Formula	Space group	Case	Theory	Lattice thermal conductivity along the a axis within a single 100 nm grain [W/mK]	b-axis κ_ph within one 100 nm crystallite [W/mK]	Lattice thermal conductivity along the c axis within a single 100 nm grain [W/mK]
Pt2SeS	No. 115	temperature: 600 K	r2SCAN	11	11	9.7
magnesium nickel oxide Mg3NiO4	No. 65	temperature: 600 K	r2SCAN+U	8.8	8.0	10
zinc indium sulfide Zn5In2S8	No. 119	temperature: 600 K	r2SCAN	2.5	2.5	2.6
LaAsP4	No. 11	temperature: 300 K	r2SCAN	1.7	3.5	2.7